crystal & space group & case & expt. & theory & result \\
\hline
AlAs & Pbam & - & AlAs (F-43m): shear modulus 44 GPa, Young's modulus 116 GPa & r2SCAN+rVV10 & elastic shear modulus 38 GPa; Young's modulus 97 GPa \\
PtHfO4 & Cmmm & - & - & r²SCAN & mean atomic volume 11.8 Å³/atom \\
MoInScO$_{6}$ & Pbcn & - & - & r2SCANh & computed smallest direct band-gap energy E$_{g}$,dir 3.14 eV; ρ 5.56 g/cm3; signed distance to the hull of all other phases (positive above) 52 meV/atom \\
HfPb$_{2}$GeO$_{6}$ & R3m & - & - & HSE & computed smallest direct band-gap energy E$_{g}$,dir 3.89 eV; computed band gap with SOC 3.53 eV \\
Mo$_{2}$Ti & P$\bar{3}$m1 & (10$\bar{1}$1) slab & - & r2SCAN+rVV10 & WF 3.96 eV \\
VAlO$_{4}$ & C2/m & - & - & r2SCANh, of the electrons alone, at long wavelengths & index of refraction 2.098; double refraction 0.258 \\
Nb$_{3}$Ca$_{2}$NaN$_{6}$ & C2/m & - & - & r²SCAN & net spin moment 0.00 μ_B/atom \\
marcasite-type RuP2 & Pnnm & (110) surface & - & r²SCAN & surface energy σ 2.01 J m-2 \\